{"formula": "zero-bias MIM junction of FE Hf0.5Zr0.5O2(001) (Pca2_1) with Mo(110) on both sides", "case": "8 cation planes thick, ordered alloy, bcc Mo strained to fit the film, abrupt single-domain model, polarization counted from cubic fluorite, with Ta in place of all the outermost cations and 1/2 O added for each outermost cation at its top interface, polarized toward the top interface", "xc": "RPBE on r²SCAN+rVV10 geometries", "remark": "not checked against measurements", "shift of the top interface's electron barrier from the stoichiometric interface's [eV]": -0.18}
{"formula": "zero-bias MIM junction of FE Hf0.5Zr0.5O2(111) (Pca2_1) with Ru(0001) on both sides", "case": "6 cation planes thick, ordered alloy, hcp Ru strained to fit the film, abrupt single-domain model, polarization counted from cubic fluorite, with Al in place of all the outermost cations and 1/2 O removed for each outermost cation at its top interface, polarized away from the top interface", "xc": "LDA on r²SCAN+rVV10 geometries", "remark": "not checked against measurements", "shift of the top interface's electron barrier from the stoichiometric interface's [eV]": 0.10}
{"formula": "zero-bias MIM junction of FE Hf0.5Zr0.5O2(001) (Pca2_1) with W(110) on both sides", "case": "8 cation planes thick, ordered alloy, bcc W strained to fit the film, abrupt single-domain model, polarization counted from cubic fluorite, with 1 O removed for each outermost cation at its top interface, polarized away from the top interface", "xc": "r²SCAN+rVV10", "remark": "not checked against measurements", "shift of the top interface's electron barrier from the stoichiometric interface's [eV]": -0.12}